Calculated properties

Formula & Symmetry & Theory & Photon energy hν at the 10 per micron onset of direct absorption [eV] & Direct-transition absorption coefficient α(589 nm) [per μm] & Ideal solar conversion efficiency of a 0.5 micron thick PV cell without phonon-assisted absorption [%] \\
\hline
YBiF$_{6}$ & Fm$\bar{3}$m, #225 & r2SCAN shifted to the HSE06 gap & 7.13 & 0.00 & 0.0 \\